At the rigid-ion Morse (force field) level, BST50 [P4mm] (+0.8% uniaxial strain along [110]) (remark: doubtful) shows an E_strain of 0.595 meV per atom and a uniaxial stress (+ tensile, − compressive) of 1.905 GPa. According to PET-OMAD-S (machine-learned potential), Ta6CN2 [P312] (-1.2% uniaxial strain along [0001]) has an E_strain of 1.727 meV per atom and a uniaxial stress (+ tensile, − compressive) of -3.637 GPa. At the non-SCC DFTB (tight binding) level, 3C-SiC [F-43m] (-3% biaxial strain in the (001) plane) shows an E_strain of 28.86 meV per atom and a half-trace of the in-plane stress tensor (compression negative) of -15.47 GPa. At the MACE-MPA-0 (machine-learned potential) level, SnSi2O6 [C222] (+0.8% biaxial strain in the (001) plane) shows an E_strain of 0.604 meV per atom and a half-trace of the in-plane stress tensor (compression negative) of 0.736 GPa.